Computed values

Task: estimate the r2SCAN+U result for the rubidium copper zinc fluoride Rb₄CuZn₃F₁₂ (I4/mmm, tetragonal).
Answer: distance between the nearest copper and fluorine atoms 1.92 Å, distance between the nearest zinc and fluorine atoms 2.01 Å and distance between the nearest rubidium and fluorine atoms 2.90 Å

Q: What does r2SCAN+rVV10 give for InBaGe₂S₆ (C2/c, monoclinic)?
A: The distance between the nearest germanium and sulfur atoms is 2.24 Å, the distance between the nearest indium and sulfur atoms is 2.58 Å and the distance between the nearest barium and sulfur atoms is 3.18 Å.

Q: What does r2SCAN+rVV10 give for Rb3SnSb3 (Cm)?
A: The nearest-neighbour spacing d(Sb–Sb) is 2.88 Å, the distance between the nearest tin and antimony atoms is 2.88 Å, the distance between the nearest rubidium and tin atoms is 3.68 Å and the distance between the nearest rubidium and antimony atoms is 3.71 Å.

Task: estimate the r2SCAN+rVV10 result for zirconium tribromide (P6₃/mcm, hexagonal).
Answer: distance between the nearest zirconium and bromine atoms 2.70 Å

Q: What does r2SCAN+U give for the yttrium manganese chromium oxide YMnCrO₆ (P-31c, trigonal)?
A: The distance between the nearest chromium and oxygen atoms is 1.86 Å, the distance between the nearest manganese and oxygen atoms is 1.88 Å and the distance between the nearest yttrium and oxygen atoms is 2.29 Å.

Task: estimate the r2SCAN result for the Fe-Ni-Pt compound FeNi₃Pt₂ (Fmmm, orthorhombic).
Answer: distance between the nearest iron and nickel atoms 2.35 Å, nearest-neighbour spacing d(Ni–Ni) 2.35 Å and nearest-neighbour spacing d(Pt–Pt) 2.62 Å

Q: What does r2SCAN+rVV10 give for the potassium sodium aluminum antimonide K₆Na₃AlSb₄ (P6₃/mmc, hexagonal)?
A: The distance between the nearest aluminum and antimony atoms is 2.61 Å, the distance between the nearest sodium and antimony atoms is 3.31 Å and the distance between the nearest potassium and sodium atoms is 3.44 Å.

Q: What does r2SCAN+U give for the sodium calcium uranium chloride Na₂CaUCl₈ (P2/m, monoclinic)?
A: The distance between the nearest calcium and chlorine atoms is 2.62 Å, the distance between the nearest uranium and chlorine atoms is 2.62 Å and the distance between the nearest sodium and chlorine atoms is 2.68 Å.

Q: What does r2SCAN give for NH6PO4 (I-42d)?
A: The distance between the nearest nitrogen and hydrogen atoms is 1.03 Å, the distance between the nearest hydrogen and oxygen atoms is 1.20 Å and the distance between the nearest phosphorus and oxygen atoms is 1.54 Å.

Q: What does r2SCAN+rVV10 give for C28H26N4NiO10 (P-1)?
A: The distance between the nearest nitrogen and nickel atoms is 2.04 Å.

Q: What does r2SCAN give for the potassium indium plutonium oxide K₃InPu₂O₉ (P-3m1, trigonal)?
A: The distance between the nearest plutonium and oxygen atoms is 2.01 Å, the distance between the nearest indium and oxygen atoms is 2.17 Å and the distance between the nearest potassium and oxygen atoms is 2.94 Å.

Q: What does r2SCAN+U+rVV10 give for the thallium iron chloride TlFe₂Cl₈ (C2/m, monoclinic)?
A: The distance between the nearest iron and chlorine atoms is 2.16 Å and the distance between the nearest thallium and chlorine atoms is 2.77 Å.

Task: estimate the r2SCAN result for the Ca-Pd-Zn compound Ca₃Pd₂Zn₃ (Cmcm, orthorhombic).
Answer: distance between the nearest palladium and zinc atoms 2.54 Å, distance between the nearest calcium and zinc atoms 3.02 Å and distance between the nearest calcium and palladium atoms 3.07 Å

Task: estimate the r2SCAN+rVV10 result for ytterbium(II) bromide (Pbcn, orthorhombic).
Answer: distance between the nearest ytterbium and bromine atoms 2.87 Å

Task: estimate the r2SCAN+rVV10 result for the cesium lead uranium telluride Cs₂Pb₂UTe₆ (C2/m, monoclinic).
Answer: distance between the nearest uranium and tellurium atoms 2.93 Å, distance between the nearest lead and tellurium atoms 3.22 Å and distance between the nearest cesium and tellurium atoms 3.78 Å

Q: What does r2SCAN+rVV10 give for BiK₂HCl₆ (P1, triclinic)?
A: The distance between the nearest hydrogen and chlorine atoms is 1.46 Å, the distance between the nearest bismuth and chlorine atoms is 2.54 Å and the distance between the nearest potassium and chlorine atoms is 3.06 Å.

Task: estimate the r2SCAN result for the Mn-Fe compound Mn₇Fe₃ (P2₁, monoclinic).
Answer: distance between the nearest manganese and iron atoms 2.36 Å, nearest-neighbour spacing d(Fe–Fe) 2.38 Å and nearest-neighbour spacing d(Mn–Mn) 2.63 Å

Q: What does r2SCAN give for the cobalt gallium chromium sulfide CoGaCr₄S₈ (F-43m, cubic)?
A: The distance between the nearest cobalt and sulfur atoms is 2.28 Å, the distance between the nearest gallium and sulfur atoms is 2.30 Å and the distance between the nearest chromium and sulfur atoms is 2.38 Å.

Q: What does r2SCAN+rVV10 give for C₁₄H₁₂Ag₂N₂O₄ (C2/c, monoclinic)?
A: The distance between the nearest carbon and hydrogen atoms is 1.08 Å, the distance between the nearest carbon and oxygen atoms is 1.26 Å, the distance between the nearest carbon and nitrogen atoms is 1.33 Å, the nearest-neighbour spacing d(C–C) is 1.38 Å and the distance between the nearest silver and oxygen atoms is 2.21 Å.

Task: estimate the r2SCAN result for the barium strontium neptunium oxide Ba₂SrNpO₆ (P2₁/c, monoclinic).
Answer: distance between the nearest neptunium and oxygen atoms 2.06 Å, distance between the nearest strontium and oxygen atoms 2.46 Å and distance between the nearest barium and oxygen atoms 2.67 Å

Q: What does r2SCAN+rVV10 give for In3Bi (P4/mmm)?
A: The distance between the nearest indium and bismuth atoms is 3.39 Å and the nearest-neighbour spacing d(In–In) is 3.39 Å.

Task: estimate the r2SCAN result for LaMn5P3 (Cmcm).
Answer: distance between the nearest manganese and phosphorus atoms 2.33 Å and distance between the nearest lanthanum and phosphorus atoms 3.06 Å

Task: estimate the r2SCAN+rVV10 result for Sr8SbP4 (C2/m).
Answer: distance between the nearest strontium and phosphorus atoms 2.91 Å and distance between the nearest strontium and antimony atoms 3.34 Å

Q: What does r2SCAN+U give for Ce₄SiBr₆ (Pbam, orthorhombic)?
A: The distance between the nearest cerium and silicon atoms is 2.88 Å and the distance between the nearest cerium and bromine atoms is 3.03 Å.

Q: What does r2SCAN give for Mn4Co5Ga (P4/mmm)?
A: The distance between the nearest cobalt and gallium atoms is 2.47 Å and the distance between the nearest manganese and cobalt atoms is 2.47 Å.

Q: What does r2SCAN give for Fe6Ni5Ir (Cmmm)?
A: The distance between the nearest iron and nickel atoms is 2.49 Å and the distance between the nearest iron and iridium atoms is 2.57 Å.

Task: estimate the r2SCAN result for the La-Pd-Ag-Zn compound LaPdAgZn (R3m, rhombohedral).
Answer: distance between the nearest palladium and zinc atoms 2.63 Å, distance between the nearest silver and zinc atoms 2.74 Å and distance between the nearest lanthanum and silver atoms 3.08 Å

Q: What does r2SCAN+rVV10 give for Ba₆AsS₂Br₃ (C2/m, monoclinic)?
A: The distance between the nearest barium and sulfur atoms is 3.15 Å, the distance between the nearest barium and arsenic atoms is 3.18 Å and the distance between the nearest barium and bromine atoms is 3.36 Å.

Task: estimate the r2SCAN result for the Hf-Ni compound HfNi₃ (R-3m, rhombohedral).
Answer: nearest-neighbour spacing d(Ni–Ni) 2.43 Å and distance between the nearest hafnium and nickel atoms 2.62 Å

Task: estimate the r2SCAN result for the La-Cu-Ag compound La₃Cu₄Ag₂ (C2/m, monoclinic).
Answer: nearest-neighbour spacing d(Cu–Cu) 2.45 Å, distance between the nearest copper and silver atoms 2.63 Å and distance between the nearest lanthanum and copper atoms 3.08 Å

Task: estimate the r2SCAN+U result for the rubidium lead uranium bromide RbPb₂UBr₈ (P2/m, monoclinic).
Answer: distance between the nearest uranium and bromine atoms 2.92 Å, distance between the nearest lead and bromine atoms 2.96 Å and distance between the nearest rubidium and bromine atoms 3.33 Å

Task: estimate the r2SCAN+U result for the manganese iron gallium oxide Mn₂FeGaO₆ (P1, triclinic).
Answer: distance between the nearest manganese and oxygen atoms 1.90 Å, distance between the nearest gallium and oxygen atoms 1.91 Å and distance between the nearest iron and oxygen atoms 1.94 Å